Relaxed structures from a DFT study of interstitial O near the interface of amorphous HfO2 on amorphous InGa3Zn2O8

They can include metastable forms and reference structures, such as a clean host or a free molecule. Learned potentials proposed many of the starting structures, and made any amorphous part.

A periodic cell (Ga30Hf40In10O161Zn20, charge +1, net moment 1 μB), relaxed in r2SCAN:
261
Lattice="11 0 0 0 11 0 0 0 25.96" pbc="T T T"
Ga 0.858 4.842 0.206
O 0.618 1.319 0.367
Ga 1.814 9.338 0.554
O 4.52 5.726 0.721
O 4.293 10.973 0.659
O 0.571 8.005 0.801
O 3.456 8.445 0.91
Zn 4.762 1.879 0.982
O 10.264 5.821 0.962
In 9.724 2.424 1.089
O 7.681 9.954 1.327
Zn 7.27 0.84 1.735
O 1.83 5.489 1.695
O 7.181 5.853 1.709
Zn 7.081 7.959 1.788
In 9.768 9.818 1.845
O 1.015 10.346 1.932
Ga 1.388 1.277 2.122
O 6.217 2.598 2.139
Zn 5.717 4.558 2.076
Ga 4.499 9.755 2.095
O 3.143 2.003 2.159
Ga 0.508 6.763 2.281
O 9.042 7.779 2.33
O 0.578 3.016 2.381
O 9.318 0.859 2.49
O 8.893 3.709 2.55
Ga 8.899 5.593 2.526
In 3.466 6.742 2.458
Zn 2.625 3.814 2.695
O 5.23 8.059 2.846
O 5.766 0.034 3.005
O 1.704 7.848 3.167
O 4.244 4.854 3.359
O 3.329 10.155 3.467
Zn 7.55 2.865 3.619
O 10.591 5.781 3.57
Zn 4.056 0.994 3.682
Ga 1.491 9.658 3.734
Ga 0.16 4.05 3.891
O 10.297 9.63 4
O 1.162 0.747 4.062
O 8.174 6.031 4.285
In 10.073 0.781 4.527
In 9.053 7.93 4.494
Ga 6.725 10.622 4.503
O 1.898 4.229 4.571
Ga 5.443 7.848 4.696
O 7.091 8.854 4.693
O 3.488 6.848 4.828
O 8.016 0.914 4.989
O 10.231 2.949 5.043
O 6.64 3.529 5.12
O 3.708 1.992 5.221
Ga 3.485 4.992 5.152
Ga 7.227 5.173 5.559
O 1.61 9.302 5.594
O 5.889 6.404 5.704
O 5.857 0.188 6.027
In 1.918 1.303 5.98
Ga 2.735 7.973 6.051
Zn 5.103 2.844 6.169
O 4.546 8.661 6.322
O 9.705 7.887 6.469
O 10.811 0.317 6.573
Zn 10.992 9.303 6.665
Ga 7.453 1.043 6.812
Ga 10.427 3.361 6.819
O 4.087 4.46 6.829
Ga 4.69 10.331 7.14
O 1.073 2.676 7.308
O 10.473 5.111 7.33
O 7.892 5.212 7.309
O 3.007 0.074 7.37
Zn 5.689 7.24 7.381
O 6.322 2.282 7.596
O 9.096 2.273 7.607
O 2.002 7.308 7.593
Ga 9.119 6.607 7.652
O 8.306 10.713 7.872
Ga 9.943 0.57 8.248
Zn 0.921 5.786 8.258
O 7.378 7.648 8.308
In 7.698 3.582 8.672
Ga 4.2 4.595 8.749
O 0.328 9.818 8.674
O 5.753 10.379 8.651
O 4.558 6.604 8.806
Ga 2.124 10.362 8.835
Zn 1.755 2.614 9.032
Ga 7.443 9.402 8.963
Zn 5.492 1.464 9.21
O 3.78 2.783 9.158
O 10.184 6.927 9.245
Ga 2.872 7.336 9.271
O 3.462 9.163 9.282
O 2.387 5.384 9.529
O 5.989 4.563 9.595
O 1.953 0.746 10.008
O 9.918 0.955 10.083
O 7.191 2.004 10.091
Ga 10.763 8.679 10.099
In 6.282 6.602 10.153
O 8.936 9.266 10.283
O 8.871 4.188 10.458
O 1.484 7.839 10.46
Ga 4.728 9.832 10.519
O 6.314 8.82 10.579
O 1.01 3.169 10.706
Ga 9.512 5.928 10.712
O 4.873 0.612 10.868
Ga 8.316 0.88 11.036
Zn 0.485 0.477 11.235
In 3.367 1.958 11.182
O 8.029 6.809 11.244
Ga 1.79 4.776 11.352
Zn 7.194 3.457 11.495
O 0.032 5.524 11.645
O 3.489 3.998 11.665
O 4.882 6.677 11.72
Ga 7.862 8.736 11.806
O 0.375 9.588 11.853
In 10.224 3.189 12.008
O 3.76 9.207 12.118
Ga 1.907 8.323 12.244
O 7.664 10.653 12.243
O 8.338 2.109 12.488
Ga 4.659 5.073 12.481
O 2.202 6.514 12.849
O 0.036 1.397 12.86
O 6.24 4.238 12.871
O 2.873 1.081 12.995
Zn 5.301 8.086 12.998
O 1.297 3.967 13.239
O 9.68 7.277 13.192
O 7.145 8.238 13.412
Zn 10.574 9.94 13.66
Zn 3.439 10.355 13.668
O 9.731 4.32 13.751
Hf 0.197 5.784 13.783
O 10.89 7.896 13.796
Hf 1.549 2.19 14.009
Hf 7.494 0.807 14.053
O 2.2 8.698 14.21
O 4.353 5.257 14.36
Zn 8.181 6.945 14.488
O 5.791 2.106 14.625
O 9.027 10.679 14.656
Hf 3.16 6.876 14.756
Hf 5.885 4.094 14.944
O 4.857 8.01 14.908
O 6.172 10.687 15.246
O 0.598 10.801 15.179
O 8.519 2.15 15.296
O 1.629 5.662 15.327
O 7.476 5.212 15.386
O 3.003 2.508 15.495
O 0.33 2.349 15.63
O 3.459 10.632 15.571
O 10.14 5.97 15.654
Hf 9.329 4.067 15.779
Hf 9.986 0.865 16.043
Hf 4.649 1.15 16.058
O 7.911 7.927 16.147
Hf 1.685 9.447 16.156
Hf 6.164 8.886 16.275
O 2.691 7.59 16.66
O 0.058 8.183 16.797
O 5.55 3.955 16.937
Hf 1.837 3.019 17.139
O 0.004 4.129 17.116
Hf 0.718 6.239 17.068
O 5.46 7.211 17.475
O 9.94 10.414 17.492
O 5.936 1.202 17.61
O 8.443 4.323 17.598
Hf 9.163 8.487 17.723
O 9.561 1.887 17.846
Hf 6.857 5.672 17.788
O 3.537 1.973 17.897
O 7.393 9.682 17.925
O 2.434 10.031 17.888
O 2.218 4.851 18.005
O 5.08 9.652 18.03
O 1.082 1.652 18.424
Hf 3.682 8.044 18.477
O 8.231 6.873 18.667
Hf 5.304 2.893 18.774
Hf 10.008 3.685 18.89
O 10.748 5.798 18.899
O 1.665 7.536 19.038
Hf 10.108 0.462 19.217
Hf 6.451 0.017 19.288
Hf 2.707 0.517 19.308
O 6.054 4.826 19.368
O 10.122 8.447 19.546
O 3.836 6.431 19.673
O 6.94 2.136 19.778
Hf 1.769 5.624 19.919
O 4.648 0.948 19.991
O 3.313 9.408 20.127
O 0.815 10.755 20.091
O 8.401 10.835 20.115
O 0.729 3.879 20.246
O 8.79 4.556 20.21
O 9.869 2.106 20.449
O 4.234 3.448 20.43
Hf 9.461 6.517 20.439
Hf 0.959 8.773 20.558
O 6.181 9.806 20.983
O 2.351 1.639 21.104
Hf 4.729 5.326 21.2
Hf 7.626 3.265 21.314
O 0.396 6.78 21.284
O 8.064 7.704 21.313
Hf 0.55 2.332 21.55
O 2.646 5.578 21.742
Hf 8.141 9.645 21.817
Hf 4.391 9.061 21.88
O 10.314 9.502 21.934
Hf 4.206 2.021 22.006
O 6.631 4.9 21.967
O 5.309 7.191 22.004
O 2.285 8.432 22.174
O 9.127 5.688 22.431
O 6.23 2.141 22.493
O 4.208 10.98 22.523
O 4.236 3.974 22.904
Hf 7.248 6.678 22.935
O 8.707 2.824 22.958
O 0.471 3.516 23.127
Hf 1.626 6.752 23.089
O 0.439 0.949 23.221
O 7.253 8.696 23.502
O 8.699 10.763 23.505
Hf 10.691 10.159 23.767
Hf 9.628 4.419 23.91
O 3.158 1.722 24.024
O 0.301 8.191 23.96
O 4.293 8.931 24.023
Hf 7.101 2.187 24.413
O 3.114 6.359 24.398
O 0.312 5.791 24.532
O 5.804 5.96 24.452
Hf 3.915 10.866 24.561
O 6.068 0.299 24.672
Hf 1.258 2.195 24.668
O 8.512 6.49 24.705
Hf 4.138 4.478 24.799
O 1.908 10.275 24.948
O 8.017 3.904 25.092
Hf 7.503 9.963 25.16
O 5.415 2.988 25.399
Hf 10.187 7.359 25.413
Hf 4.645 7.454 25.356
O 10.665 3.492 25.528
O 2.325 3.826 25.481
O 9.612 9.41 25.533
Zn 7.188 5.477 25.811
O 8.198 1.252 25.887
O 6.314 8.365 25.954

A periodic cell (Ga30Hf40In10O161Zn20), relaxed in r2SCAN:
261
Lattice="11 0 0 0 11 0 0 0 25.96" pbc="T T T"
O 6.299 8.394 0.004
Ga 0.876 4.844 0.193
O 0.625 1.322 0.367
Ga 1.818 9.346 0.55
O 4.516 5.742 0.737
O 4.292 10.987 0.66
O 0.557 8.03 0.814
O 10.277 5.826 0.95
O 3.458 8.458 0.912
Zn 4.767 1.889 0.983
In 9.725 2.441 1.081
O 7.693 9.963 1.331
Zn 7.278 0.853 1.722
O 1.835 5.505 1.683
O 7.18 5.864 1.701
Zn 7.084 7.967 1.779
In 9.786 9.822 1.821
O 1.036 10.361 1.928
Ga 1.395 1.295 2.118
O 6.219 2.617 2.137
Zn 5.712 4.572 2.074
Ga 4.507 9.776 2.094
O 3.153 2.024 2.172
Ga 0.508 6.769 2.274
O 9.042 7.783 2.318
O 0.581 3.034 2.372
O 9.336 0.867 2.466
O 8.887 3.72 2.549
Ga 8.895 5.605 2.519
In 3.468 6.769 2.457
Zn 2.626 3.839 2.685
O 5.235 8.081 2.852
O 5.765 0.062 2.996
O 1.705 7.856 3.162
O 4.239 4.897 3.364
O 3.34 10.167 3.471
Zn 7.55 2.859 3.626
O 10.584 5.794 3.561
Zn 4.043 1.014 3.704
Ga 1.499 9.669 3.72
Ga 0.157 4.063 3.883
O 10.303 9.646 3.974
O 1.171 0.766 4.053
O 8.157 6.059 4.265
In 10.081 0.798 4.497
In 9.052 7.955 4.468
Ga 6.737 10.659 4.486
O 1.893 4.259 4.552
Ga 5.452 7.887 4.703
O 7.1 8.893 4.69
O 8.018 0.976 4.938
O 3.471 6.901 4.857
O 10.219 2.962 5.021
O 6.587 3.553 5.092
Ga 3.46 5.05 5.138
O 3.688 1.97 5.274
Ga 7.204 5.187 5.528
O 1.618 9.345 5.579
O 5.893 6.442 5.712
O 5.88 0.247 6.006
In 1.895 1.262 6.01
Ga 2.756 8.044 6.09
Zn 5.062 2.903 6.188
O 4.564 8.709 6.314
O 9.714 7.923 6.435
O 10.811 0.326 6.544
Zn 0.013 9.318 6.664
Ga 7.48 1.121 6.778
Ga 10.395 3.392 6.798
O 4.058 4.545 6.812
Ga 4.729 10.388 7.121
O 7.971 5.168 7.223
O 10.544 5.164 7.203
O 1.022 2.668 7.3
O 3.018 0.03 7.39
Zn 5.633 7.239 7.399
O 6.325 2.325 7.59
O 9.063 2.273 7.556
Ga 9.121 6.606 7.568
O 1.989 7.47 7.662
O 8.305 10.739 7.808
Ga 9.938 0.594 8.217
Zn 0.966 5.856 8.152
O 7.389 7.61 8.235
O 5.759 10.312 8.624
In 7.692 3.643 8.694
Ga 4.17 4.712 8.739
O 0.333 9.857 8.661
Ga 7.431 9.384 8.828
O 4.479 6.724 8.853
Ga 2.155 10.386 8.892
Zn 1.724 2.705 9.006
O 3.736 2.911 9.085
Zn 5.442 1.657 9.183
O 10.19 6.927 9.153
O 5.98 4.71 9.434
Ga 2.782 7.425 9.411
O 2.328 5.496 9.542
O 3.391 9.203 9.57
O 1.895 0.823 9.953
Ga 10.693 8.704 10.023
O 9.861 0.966 10.06
O 9.223 4 10.143
O 7.074 2.268 10.212
In 6.235 6.661 10.162
O 8.896 9.23 10.159
Ga 9.72 5.709 10.483
O 6.41 8.803 10.499
O 1.293 7.852 10.587
Ga 4.841 9.911 10.607
O 4.762 0.725 10.663
O 1.22 3.179 10.786
Ga 8.25 1.115 10.987
In 3.319 2.103 11.149
O 8.155 6.5 11.104
Zn 0.485 0.489 11.173
Ga 1.901 4.886 11.43
O 3.612 4.142 11.583
O 0.007 5.337 11.698
Ga 7.863 9.088 11.708
Zn 7.33 3.661 11.779
O 0.059 9.645 11.835
O 5.081 6.652 11.883
In 10.39 3.131 12.037
O 7.513 10.87 12.14
O 7.735 5.538 12.165
O 4.52 9.421 12.35
O 8.463 2.175 12.517
Ga 1.125 8.092 12.486
Ga 4.858 5.009 12.568
O 2.094 6.397 12.789
O 2.984 1.11 12.925
O 0.158 1.314 12.914
Zn 5.671 8.063 13.138
O 5.968 3.686 13.164
O 1.369 3.819 13.319
O 7.605 8.249 13.25
O 10.594 7.448 13.402
Zn 10.372 10.466 13.449
Zn 3.445 10.303 13.573
O 9.786 4.123 13.846
Hf 0.213 5.545 13.862
O 2.128 8.689 14.018
Hf 7.372 0.931 14.089
Hf 1.803 2.104 14.14
O 4.242 5.3 14.329
Zn 8.963 7.579 14.461
Hf 3.15 6.955 14.65
O 8.841 10.757 14.634
O 4.927 7.927 14.92
O 5.696 1.858 14.993
O 0.269 10.501 15.142
Hf 5.28 3.813 15.214
O 6.176 10.479 15.235
O 8.495 2.158 15.344
O 1.619 5.744 15.322
O 3.05 10.844 15.406
O 3.171 2.913 15.496
O 7.038 4.918 15.635
O 9.994 5.955 15.594
Hf 8.907 4.171 15.72
O 0.681 1.921 15.82
Hf 9.951 0.834 16.073
O 8.034 7.928 16.096
Hf 1.557 9.434 16.152
Hf 4.729 0.566 16.306
Hf 6.191 8.735 16.361
O 2.714 7.685 16.57
O 10.979 8.082 16.79
O 10.961 4.041 16.961
Hf 0.609 6.153 17.037
Hf 1.883 2.98 17.186
O 5.287 3.977 17.226
O 4.75 9.759 17.49
O 9.928 10.392 17.523
O 5.484 7.175 17.584
O 6.053 1.155 17.731
O 8.432 4.277 17.697
Hf 6.776 5.533 17.846
Hf 9.091 8.473 17.786
O 3.517 1.762 17.859
O 9.582 1.842 17.861
O 2.095 10.108 17.901
O 2.15 4.842 17.989
O 7.346 9.566 18.023
Hf 3.67 8.065 18.402
O 1.069 1.779 18.651
O 8.204 6.801 18.678
Hf 10.075 3.64 18.843
Hf 5.28 2.769 18.877
O 10.748 5.748 18.879
O 1.688 7.535 19.025
Hf 10.166 0.455 19.233
Hf 2.696 0.471 19.342
Hf 6.562 10.987 19.349
O 6.14 4.681 19.533
O 3.855 6.399 19.636
O 10.116 8.397 19.574
O 6.979 2.07 19.865
Hf 1.797 5.631 19.905
O 4.671 0.922 20.02
O 3.446 9.417 20.017
O 8.875 4.499 20.235
O 0.818 10.737 20.195
O 8.47 10.804 20.157
O 0.747 3.918 20.31
O 4.155 3.424 20.449
Hf 9.45 6.465 20.43
O 9.886 2.088 20.457
Hf 0.916 8.737 20.533
O 6.216 9.779 21.006
O 2.374 1.58 21.151
Hf 4.742 5.31 21.19
Hf 7.632 3.297 21.305
O 0.4 6.757 21.278
O 8.078 7.675 21.332
Hf 0.579 2.323 21.517
O 2.672 5.594 21.738
Hf 8.175 9.613 21.85
Hf 4.409 9.043 21.852
Hf 4.209 2.004 22.031
O 6.628 4.901 22.041
O 5.314 7.181 22.001
O 10.313 9.446 21.971
O 2.313 8.428 22.096
O 9.127 5.674 22.45
O 6.222 2.147 22.518
O 4.226 10.954 22.526
O 4.232 3.973 22.915
O 8.699 2.816 22.96
Hf 7.256 6.67 22.951
O 0.477 3.486 23.13
Hf 1.652 6.76 23.07
O 0.448 0.94 23.227
O 7.252 8.698 23.517
O 8.717 10.759 23.517
Hf 10.714 10.157 23.775
Hf 9.655 4.386 23.89
O 3.178 1.706 24.033
O 0.364 8.198 23.979
O 4.287 8.911 24.011
Hf 7.105 2.197 24.407
O 3.117 6.358 24.403
O 0.329 5.785 24.511
O 5.807 5.966 24.476
Hf 3.932 10.848 24.556
O 6.076 0.3 24.678
Hf 1.272 2.183 24.66
O 8.511 6.528 24.721
Hf 4.147 4.484 24.798
O 1.918 10.281 24.947
O 8.047 3.904 25.101
Hf 7.516 9.97 25.162
O 5.428 3.002 25.406
Hf 10.21 7.349 25.397
Hf 4.649 7.456 25.361
O 10.685 3.493 25.529
O 2.34 3.819 25.484
O 9.629 9.407 25.53
Zn 7.212 5.472 25.808
O 8.205 1.254 25.885

A periodic cell (Ga30Hf40In10O161Zn20), relaxed in r2SCAN:
261
Lattice="11 0 0 0 11 0 0 0 25.96" pbc="T T T"
O 6.266 8.416 0.006
Ga 0.865 4.841 0.179
O 0.622 1.323 0.376
Ga 1.801 9.36 0.555
O 4.505 5.742 0.739
O 4.283 10.986 0.66
O 0.492 8.086 0.844
O 10.273 5.835 0.933
O 3.433 8.459 0.913
Zn 4.775 1.885 0.985
In 9.735 2.443 1.087
O 7.705 9.969 1.305
Zn 7.287 0.855 1.706
O 1.823 5.52 1.663
O 7.168 5.859 1.704
Zn 7.073 7.977 1.768
In 9.789 9.81 1.815
O 1.043 10.375 1.944
Ga 1.398 1.297 2.125
O 6.233 2.616 2.127
Zn 5.71 4.567 2.095
Ga 4.498 9.777 2.094
O 3.152 2.027 2.164
Ga 0.502 6.78 2.265
O 9.01 7.781 2.333
O 0.586 3.042 2.365
O 9.335 0.865 2.467
Ga 8.88 5.629 2.532
In 3.461 6.769 2.458
O 8.91 3.738 2.554
Zn 2.61 3.842 2.679
O 5.23 8.084 2.849
O 5.765 0.064 2.977
O 1.702 7.862 3.158
O 4.216 4.893 3.358
O 3.341 10.17 3.485
Zn 7.564 2.87 3.622
O 10.577 5.812 3.552
Zn 4.049 1.018 3.697
Ga 1.498 9.673 3.729
Ga 0.127 4.074 3.863
O 10.285 9.652 3.98
O 1.156 0.775 4.06
O 8.163 6.065 4.292
In 10.066 0.799 4.507
O 1.862 4.276 4.545
In 9.034 7.968 4.487
Ga 6.736 10.682 4.474
Ga 5.446 7.899 4.703
O 7.089 8.916 4.691
O 3.475 6.9 4.843
O 8.002 1.016 4.934
O 10.209 2.976 5.019
O 6.549 3.622 5.019
Ga 3.432 5.05 5.131
O 3.66 2.025 5.226
Ga 7.202 5.207 5.562
O 1.584 9.324 5.583
O 5.913 6.486 5.745
O 5.849 0.275 5.97
In 1.878 1.327 5.992
Zn 5.044 2.949 6.123
Ga 2.733 8.029 6.073
O 4.534 8.717 6.296
O 9.689 7.933 6.461
O 10.809 0.366 6.568
Zn 10.977 9.351 6.672
Ga 7.446 1.164 6.781
Ga 10.379 3.417 6.792
O 4.032 4.576 6.813
Ga 4.697 10.403 7.068
O 1.032 2.736 7.288
O 7.96 5.164 7.265
O 10.531 5.177 7.253
O 2.997 0.072 7.353
Zn 5.61 7.289 7.42
O 6.274 2.394 7.501
O 9.061 2.324 7.569
Ga 9.119 6.601 7.594
O 1.999 7.422 7.648
O 8.304 10.758 7.754
Zn 1.004 5.809 8.149
Ga 9.897 0.657 8.233
O 7.38 7.622 8.292
O 5.734 10.315 8.566
Ga 4.198 4.72 8.734
O 0.333 9.84 8.659
In 7.653 3.632 8.774
Ga 7.424 9.44 8.817
Ga 2.136 10.402 8.846
O 4.499 6.745 8.891
Zn 1.756 2.692 8.985
Zn 5.427 1.564 9.088
O 3.753 2.919 9.091
O 10.143 6.942 9.202
Ga 2.783 7.434 9.394
O 5.975 4.723 9.473
O 3.374 9.216 9.504
O 2.361 5.492 9.553
O 7.174 1.924 9.832
O 1.904 0.824 9.938
Ga 10.677 8.709 10.022
O 9.924 1.035 10.079
In 6.314 6.682 10.148
O 8.885 9.324 10.146
O 8.985 4.13 10.394
O 6.392 8.845 10.492
O 4.761 0.704 10.642
Ga 9.689 5.79 10.585
O 1.297 7.837 10.581
Ga 4.799 9.899 10.58
O 1.253 3.196 10.767
Ga 8.259 1.183 10.991
In 3.342 2.085 11.128
Zn 0.504 0.431 11.16
O 8.247 6.776 11.318
Ga 1.931 4.904 11.408
O 3.611 4.1 11.664
O 0.035 5.319 11.697
Ga 7.838 9.159 11.695
O 0.05 9.607 11.829
O 5.274 6.573 11.92
In 10.488 3.069 12.015
O 7.506 10.944 12.15
O 4.392 9.329 12.284
O 8.497 2.209 12.509
Ga 1.137 8.062 12.48
Zn 7.893 4.086 12.599
Ga 4.913 4.947 12.568
O 8.177 6.019 12.593
O 2.115 6.365 12.782
O 3.018 1.101 12.913
O 0.191 1.248 12.913
Zn 5.639 8.088 13.117
O 6.13 3.767 13.238
O 7.517 8.504 13.319
O 1.266 3.755 13.363
O 10.618 7.439 13.426
Zn 3.422 10.278 13.549
Zn 10.365 10.408 13.453
O 9.645 4.155 13.798
Hf 0.181 5.531 13.863
O 2.13 8.649 14.029
Hf 7.372 0.9 14.081
Hf 1.824 2.049 14.155
O 4.258 5.258 14.325
Zn 8.809 7.43 14.278
Hf 3.156 6.911 14.647
O 8.851 10.752 14.637
O 4.923 7.903 14.908
O 5.686 1.853 14.975
O 0.281 10.471 15.136
O 6.173 10.471 15.222
O 8.512 2.147 15.339
Hf 5.298 3.801 15.25
O 1.614 5.707 15.306
O 3.045 10.839 15.381
O 3.174 2.896 15.495
O 10.017 5.891 15.612
O 7.082 4.886 15.696
O 0.688 1.888 15.825
Hf 8.956 4.114 15.825
O 8.05 7.862 16.044
Hf 9.961 0.799 16.069
Hf 1.561 9.391 16.138
Hf 4.731 0.539 16.292
Hf 6.22 8.703 16.325
O 2.725 7.638 16.569
O 0.006 8.043 16.786
O 10.956 3.995 16.981
Hf 0.63 6.118 17.037
Hf 1.891 2.946 17.188
O 5.278 3.981 17.251
O 4.777 9.739 17.476
O 9.947 10.351 17.507
O 5.506 7.16 17.576
O 6.062 1.149 17.705
Hf 9.108 8.424 17.736
O 3.525 1.734 17.847
O 8.434 4.233 17.769
O 9.595 1.81 17.858
Hf 6.783 5.514 17.867
O 2.121 10.067 17.883
O 2.156 4.809 17.984
O 7.373 9.537 17.97
Hf 3.687 8.04 18.392
O 1.085 1.745 18.648
O 8.219 6.775 18.674
Hf 5.284 2.738 18.882
Hf 10.102 3.602 18.887
O 10.761 5.713 18.886
O 1.704 7.504 19.023
Hf 10.171 0.409 19.22
Hf 2.711 0.434 19.328
Hf 6.565 10.953 19.306
O 10.122 8.369 19.549
O 6.18 4.632 19.565
O 3.872 6.362 19.619
O 6.982 2.036 19.856
Hf 1.809 5.603 19.904
O 4.681 0.896 19.996
O 3.46 9.392 20.006
O 8.465 10.774 20.125
O 0.829 10.706 20.184
O 0.776 3.88 20.317
O 8.922 4.476 20.297
O 9.917 2.042 20.445
Hf 9.455 6.459 20.44
O 4.161 3.404 20.453
Hf 0.917 8.709 20.518
O 6.21 9.755 20.959
O 2.394 1.533 21.144
Hf 4.742 5.298 21.203
Hf 7.591 3.299 21.287
O 0.401 6.735 21.276
O 8.071 7.662 21.329
Hf 0.601 2.268 21.51
O 2.679 5.59 21.737
Hf 4.415 9.035 21.849
Hf 8.159 9.604 21.827
Hf 4.21 1.992 22.038
O 5.301 7.171 21.995
O 10.303 9.422 21.955
O 6.625 4.906 22.06
O 2.313 8.42 22.082
O 6.218 2.145 22.514
O 9.127 5.712 22.506
O 4.257 10.945 22.529
O 8.698 2.797 22.917
O 4.228 3.964 22.919
Hf 7.243 6.681 22.971
O 0.499 3.452 23.115
Hf 1.653 6.759 23.069
O 0.449 0.921 23.224
O 7.179 8.727 23.476
O 8.707 10.746 23.491
Hf 9.687 4.333 23.836
Hf 10.703 10.141 23.758
O 3.182 1.694 24.025
O 0.384 8.199 23.984
O 4.259 8.9 24.01
Hf 7.106 2.213 24.402
O 3.103 6.349 24.408
O 0.314 5.777 24.492
O 5.79 5.97 24.481
Hf 3.938 10.837 24.56
O 6.082 0.312 24.69
Hf 1.28 2.16 24.666
Hf 4.144 4.483 24.804
O 8.441 6.677 24.766
O 8.046 3.953 25.03
O 1.916 10.298 24.953
Hf 7.511 9.958 25.139
O 5.432 3.007 25.406
Hf 10.203 7.345 25.385
Hf 4.629 7.454 25.369
O 10.681 3.484 25.515
O 2.333 3.808 25.48
O 9.623 9.418 25.502
Zn 7.223 5.492 25.806
O 8.217 1.298 25.876
